DFT results

| formula | symmetry | case | method | remark | result |
|---|---|---|---|---|---|
| Sc6IrSb2 | P-62m | (10-10) facet, film thickness 19.8 Å | r²SCAN+SOC | doubtful: it includes the strain energy of another functional's geometry | surface energy σ 1.00 J/m² |
| Ti3W | Cmcm | - | BEEF-vdW | - | D(E) averaged from about 0.4 eV below to about 0.4 eV above EF 1.563 states/eV per atom |
| Ti3Pd4In2 | P-3m1 | (0001) facet, film thickness 8.5 Å | DFT (LDA) | doubtful: it includes the strain energy of another functional's geometry | surface energy σ 1.96 J/m² |
| calcium titanate-type magnesium aluminum oxide | - | - | CAM-B3LYP | - | computed largest gap near EF 10.70 eV; computed occupied-unoccupied gap 10.70 eV |